Simulation summary

Formula	Space group	Functional	Remark	ΔH_mix relative to La2O2Te (I4/mmm) and La2S2Te (I4/mmm) [meV atom⁻¹]
La2SOTe	I-4m2	SevenNet-0 (machine-learned potential)	doubtful: the cell and its end members may not have kept one structure	225.4